First-principles data

| Formula | System | Method | Remark | Result |
|---|---|---|---|---|
| Si (Fd-3m) doped with 1.56 at.% substitutional Be (7.7×10²⁰ cm⁻³) | periodic neutral impurities, r2SCAN lattice of the undoped host, spin-orbit coupling neglected | LAK on r2SCAN geometries | not checked against measurements | spectral weight kept by the unfolded band (at the Fermi surface) 68 %; share of the band on Be (at the Fermi surface) 8.9 %; share of the band on the replaced atom before doping (at the Fermi surface) 1.6 % |
| BP (F-43m) with Mg on 3.12% of the B sites (1.3×10²¹ cm⁻³) | periodic array of neutral dopants, at the undoped r2SCAN lattice, no spin-orbit coupling | TASK on r2SCAN geometries | not checked against measurements | spectral weight kept by the unfolded band (at the Fermi surface) 56 %; share of the band on Mg (at the Fermi surface) 2.8 %; share of the band on the replaced atom before doping (at the Fermi surface) 1.3 % |
| β-Ga2O3 (C2/m) with I on 5.56% of the O sites (3.2×10²¹ cm⁻³) | periodic array of neutral dopants, site beside 3 Ga (1 of them tetrahedral), at the undoped r2SCAN lattice, no spin-orbit coupling | LAK on r2SCAN geometries | not checked against measurements | spectral weight kept by the unfolded band (at the Fermi surface) 64 %; share of the band on I (at the Fermi surface) 2.2 %; share of the band on the replaced atom before doping (at the Fermi surface) 3.2 % |
| 2H-MoS2 (P63/mmc) with N on 1.56% of the S sites (5.8×10²⁰ cm⁻³) | bulk layered crystal, periodic array of neutral dopants, at the undoped r2SCAN+rVV10 lattice, no spin-orbit coupling | r2SCAN on r2SCAN+rVV10 geometries | not checked against measurements | spectral weight kept by the unfolded band (at the Fermi surface) 50 %; share of the band on N (at the Fermi surface) 10 %; share of the band on the replaced atom before doping (at the Fermi surface) 0.5 % |
| SiGe:Zn (F-43m, N_Zn = 7.3×10²⁰ cm⁻³, 3.12% of Ge sites) | periodically doped ordered alloy, neutral impurities, r2SCAN cell parameters from before doping, excluding SOC | LAK on r2SCAN geometries | not checked against measurements; the band is ill-defined at some k-points | spectral weight kept by the unfolded band (at the Fermi surface) 67 %; share of the band on Zn (at the Fermi surface) 11 %; share of the band on the replaced atom before doping (at the Fermi surface) 1.8 % |
| S-site-doped 2H-WS2 (P63/mmc) with an atomic ratio N/(S + N) of 1% (3.7×10²⁰ cm⁻³) | layered bulk, periodic dopants (q = 0), undoped r2SCAN+rVV10 cell, w/o SOC | LAK on r2SCAN+rVV10 geometries | not checked against measurements | spectral weight kept by the unfolded band (at the Fermi surface) 57 %; share of the band on N (at the Fermi surface) 8.1 %; share of the band on the replaced atom before doping (at the Fermi surface) 0.3 % |
| substitutionally Ce-doped MgZnO2 (Pmc21, 12.5% of Mg sites, 2.6×10²¹ cm⁻³) | periodically doped ordered alloy, neutral impurities, r2SCAN cell parameters from before doping, excluding SOC | DFT-r2SCAN | not checked against measurements | spectral weight kept by the unfolded band (at the Fermi surface) 75 %; share of the band on Ce (at the Fermi surface) 23 %; share of the band on the replaced atom before doping (at the Fermi surface) 1.0 % |
| AlSb (F-43m) with Se on 6.25% of the Sb sites (1.1×10²¹ cm⁻³) | periodic array of neutral dopants, at the undoped r2SCAN+rVV10 lattice, no spin-orbit coupling | TASK on r2SCAN geometries | not checked against measurements | spectral weight kept by the unfolded band (at the Fermi surface) 64 %; share of the band on Se (at the Fermi surface) 8.0 %; share of the band on the replaced atom before doping (at the Fermi surface) 3.5 % |